Simulation summary

## one Ag adatom on strained Cu(110) (εxx = εyy = +3%)
transition-state theory on PBEsol with r2SCAN+rVV10's prefactor results
remark: not checked against measurements
per-path rate constant for hopping in the lowest-barrier direction at 25 °C: 4.1e+07 s⁻¹
per-path rate constant for hopping in the lowest-barrier direction at 100 °C: 3.4e+08 s⁻¹
per-path rate constant for hopping in the lowest-barrier direction at 250 °C: 3.8e+09 s⁻¹
per-path rate constant for hopping in the lowest-barrier direction at 400 °C: 1.5e+10 s⁻¹

## gaseous Zr(NMe2)3(SMe), name: tris(dimethylamido)(methanethiolato)zirconium
ωB97X-D3(BJ) results
Zr partial atomic charge (Hirshfeld): 0.60 e
least positive Hirshfeld partial charge on a dimethylamido (NMe2) ligand: -0.13 e
most positive Hirshfeld (stockholder) charge on a coordinated N(CH₃)₂ group: -0.10 e
summed Hirshfeld atomic charges of the MeS ligand: -0.24 e

## a-In–Ga–Zn–O with cation ratio In:Ga:Zn = 2:1:3, O atom (bonded to 1 Ga and 3 Zn; 2.77 Å from the defect) at interstitial H (charge -1; as H on metal; nearest metals In at 1.8 Å, Ga at 1.9 Å, Zn at 2.5 Å, Zn at 3.2 Å and In at 3.3 Å)
LAK on r2SCAN geometries results
remark: such values missed their lab check; a learned potential made the glass; usually not the lowest form at this charge; includes a lasting rearrangement of the glass
¹⁷O NMR quadrupolar coupling parameter C_Q: 2.55 MHz

## low-density a-InGaZnO4 model with ρ = 4.75 g·cm⁻³, O atom (bonded to 1 Ga and 2 Zn; 3.34 Å from the defect) at two interstitial H from a split H2 (charge 0; as one H on metal and a hydroxyl; the metals nearest to either H are In at 1.7 Å, Zn at 2.4 Å, Zn at 2.4 Å, In at 2.8 Å and Zn at 3.4 Å)
r²SCAN results
remark: such values missed their lab check; a learned potential made the glass; the structure isn't a minimum in HSE06
¹⁷O NMR quadrupolar coupling parameter C_Q: 5.14 MHz
quadrupolar asymmetry parameter ηQ: 0.43